Within HSE06-D3(BJ)//r²SCAN+rVV10, the reaction O-BCl2* + N2H4 → O-BCl(NHNH2)* + HCl (co-reactant's ligand exchange; following O-H* + BCl3 → O-BCl2* + HCl; the grafted B is bonded to one O of the surface) on α-cristobalite SiO2(101) with 4.9 single silanols per nm² (1.63 nm² cell) (remark: not checked against measurements) is found to have an energy of adsorption of the unreacted species (exothermic taken as negative) of -1.75 eV, a reaction energy with reactants and products at infinite separation of -0.38 eV and a reaction energy from separated reactants to separated products at the most favorable site found of -0.74 eV.